According to DFT (r2SCAN), monoclinic lithium zirconate(010) surface in No. 15 (film 9.1 angstroms in thickness) has an ionization energy of 5.7 eV.
According to HSEsol, SnPbSTe(112̄0) surface in No. 160 (film 8.8 angstroms in thickness) has a calculated smallest direct gap of 1.549 eV.
At the r²SCAN+D3(BJ)+SOC level, a La_Ba center in barium zinc oxysulfide in No. 63 (1 out of 8) (remark: doubtful: it includes the strain energy of another functional's geometry) shows a substitution energy of 0.8 eV.
According to DFT-PBEsol, Hf3ZrN4 in Imm2 has a density of states within about 0.4 eV of the Fermi level of 0.239 states/eV per atom.